Calculated properties

- substitutional N at the O site in a-InGaZnO with In:Ga:Zn = 5:1:6, O site originally coordinated by two Zn at 1.90 and 1.93 Å and one In at 2.09 Å: HSE06 (relaxed in HSE06) (remark: a learned potential made the glass; not checked against measurements, and a related check on crystals missed; one site in one model) (+1/0) defect level below the bottom of the conduction band 0.82 eV, (0/-1) defect level below the bottom of the conduction band 0.56 eV, (+1/-1) defect level above the top of the valence band 1.60 eV, (+1/0) defect level above the top of the valence band 1.47 eV, (0/-1) defect level above the top of the valence band 1.73 eV
- step in which adsorbed Ti(CH3)Cl3 and adsorbed SiCl3 react to give adsorbed Ti(CH3)Cl2 and adsorbed SiCl4 on Si-terminated C54-TiSi2(111): harmonic transition-state theory on r²SCAN+rVV10//rev-vdW-DF2 (remark: the same calculation in rev-vdW-DF2 missed its lab check on barriers; a pose that displaces a surface atom is lower; only an estimate, as no saddle converged) log₁₀(k_−1/s⁻¹), reverse step, per site with θ = 1 for each reacting adsorbate, T = 300 °C 7.7
- gas-phase dissociation Ru(allyl)I(CO)3 → Ru(allyl)I(CO)2 + CO: PBE0-D3(BJ)//ωB97X-D3(BJ) (remark: not checked against measurements) dissociation energy at 0 K 1.51 eV
- short-circuited V(001)/BaTiO3(001)/V(001) capacitor with a tetragonal P4mm film, 16 cation planes thick, ending in TiO2 below and BaO above, bcc V strained to fit the film, abrupt single-domain model, polarized away from the top interface, at the interface that the polarization points toward: r²SCAN+rVV10 (remark: not checked against measurements; the electrode is strained by up to 5.9%) distance along the interface normal from the film's last cations to the 1st electrode layer 1.92 Å, intralayer buckling of the electrode's 1st layer 0.00 Å, Bader charge per unit area of the electrode half nearer the interface 3.75 e/nm², average atoms-in-molecules (AIM) charge q(O) of the film's outermost oxygen -1.30 e, maximum O–cation rumpling at the film's termination (positive for O outward) -0.01 Å
- SrPtSb (P-6m2), r2SCAN structure: HSE06 + Boltzmann transport with a constant mean free path (remark: the same calculation in r2SCAN missed its lab check; without dispersion, so weakly bound layers or chains may lie too far apart; so anisotropic that a polycrystal's value can lie far from the mean) 295 K ordinary Hall coeff. (low field, B along a, − for electrons, + for holes) 3.31 ×10⁻¹⁰ m³/C, RH (ordinary, B → 0, B ∥ c, T = 295 K, negative if electron-like) 4.49 ×10⁻¹⁰ m³/C, directionally averaged low-field Hall coefficient R0 at T = 295 K 3.71 ×10⁻¹⁰ m³/C
- HZO (#7), Cr dopant on a Hf site, atomically ordered alloy, global-minimum geometry for each charge state q: r2SCAN meta-GGA (remark: not checked against measurements) ΔV_rel (q = -1, EF = EV) -0.9 Å3, V_rel (q = -1, EF = CBM) -3.0 Å3
- gaseous YCl3(NH2Me): PBE0-D3(BJ) d(Y-Cl), centre to ligand 2.464 Å, d(Y-N), centre to ligand 2.404 Å, partial charge on the central Y from IAO population analysis 1.21 e, QTAIM charge on the central Y 2.14 e
- gallium(III) arsenide, H interstitial, charge -1, C3v symmetry, local vibrational mode: the highest of 2, mainly a stretch of Ga-H: r2SCAN meta-GGA (remark: the neighbours' giving way would lower it by roughly 2%) anharmonic fundamental frequency in the independent-mode approximation 1456 cm⁻¹, first overtone ν02 (anharmonic) 2856 cm⁻¹, anharmonic fundamental frequency with H replaced by D 1046 cm⁻¹, anharmonic H/D frequency ratio 1.392, relative anharmonic correction to the harmonic frequency -3.8 %